ScBiCa$_{2}$O$_{6}$ [P2$_{1}$/c] by HSE06 hybrid DFT → computed least direct gap 3.88 eV